reduced-density amorphous InGaZnO4 (ρ = 4.75 g cm⁻³), metal with a share of the trapped electrons at an O vacancy (charge 0) / LAK on r²SCAN geometries (remark: such values missed their lab check; a learned potential made the glass; some sites aren't minima in HSE06; some sites include a lasting rearrangement of the glass) / ⁷¹Ga QCC magnitude (C_Q), avg. of 16 sites where the metal is Ga: 18.7 MHz / ⁷¹Ga nuclear quadrupole coupling constant C_Q (smallest absolute value, 16 sites with Ga in that position): 9.8 MHz / ⁷¹Ga QCC magnitude (C_Q), max. of 16 sites where the metal is Ga: 27.6 MHz / ⁷¹Ga NMR C_Q magnitude spread (1σ, 16 sites where that atom is Ga): 6.6 MHz